Simulation summary

the gas-phase reaction CaCl2 → CaCl + Cl / a collision-limit estimate on CCSD(T)//PBE0-D3(BJ) (remark: not checked against measurements) / log10 k∞ (s⁻¹), upper bound, 200 °C: -36.4 / log10 k∞ (s⁻¹), upper bound, 300 °C: -27.2 / log10 k∞ (s⁻¹), upper bound, 400 °C: -20.7
the gas-phase reaction [Ag(OMe)]2 → 2 Ag(OMe) / a collision-limit estimate on ωB97M-V//PBE0-D3(BJ) (remark: not checked against measurements) / log10 k∞ (s⁻¹), upper bound, 200 °C: -1.9 / log10 k∞ (s⁻¹), upper bound, 300 °C: 1.6 / log10 k∞ (s⁻¹), upper bound, 400 °C: 4.1
the gas-phase reaction SnPh4 → SnPh3 + Ph / a collision-limit estimate on r2SCAN-D4//PBE0-D3(BJ) (remark: not checked against measurements) / log10 k∞ (s⁻¹), upper bound, 200 °C: -12.8 / log10 k∞ (s⁻¹), upper bound, 300 °C: -7.1 / log10 k∞ (s⁻¹), upper bound, 400 °C: -3.0
gas-phase reaction Rh(hfac)(CO)2 → Rh(CO)2 + hfac, hfac: hexafluoroacetylacetonato / a collision-limit estimate on ωB97M(2)//PBE0-D3(BJ) (remark: not checked against measurements) / log10 k∞ (s⁻¹), upper bound, 200 °C: -28.2 / log10 k∞ (s⁻¹), upper bound, 300 °C: -19.4 / log10 k∞ (s⁻¹), upper bound, 400 °C: -13.2
the gas-phase reaction WOCl4(py) → WOCl4 + pyridine, py: pyridine / a collision-limit estimate on r2SCAN-D4//PBE0-D3(BJ) (remark: not checked against measurements) / log10 k∞ (s⁻¹), upper bound, 200 °C: 8.8 / log10 k∞ (s⁻¹), upper bound, 300 °C: 10.5 / log10 k∞ (s⁻¹), upper bound, 400 °C: 11.7
gas-phase reaction MoI4 → MoI3 + I / a collision-limit estimate on ωB97M-V//PBE0-D3(BJ) (remark: not checked against measurements; unsure, as CCSD(T) disagrees) / log10 k∞ (s⁻¹), upper bound, 200 °C: -3.7 / log10 k∞ (s⁻¹), upper bound, 300 °C: 0.0 / log10 k∞ (s⁻¹), upper bound, 400 °C: 2.6
gas-phase reaction SiCl2(PH3) → SiCl2 + PH3 / a collision-limit estimate on CCSD(T)//PBE0-D3(BJ) (remark: not checked against measurements; at the collision or kT/h limit) / log10 k∞ (s⁻¹), upper bound, 200 °C: 13.0 / log10 k∞ (s⁻¹), upper bound, 300 °C: 13.1 / log10 k∞ (s⁻¹), upper bound, 400 °C: 13.1
the gas-phase reaction AgCl(SMe2) → AgCl + Me2S / a collision-limit estimate on ωB97M(2)//PBE0-D3(BJ) (remark: not checked against measurements) / log10 k∞ (s⁻¹), upper bound, 200 °C: 2.6 / log10 k∞ (s⁻¹), upper bound, 300 °C: 5.1 / log10 k∞ (s⁻¹), upper bound, 400 °C: 6.9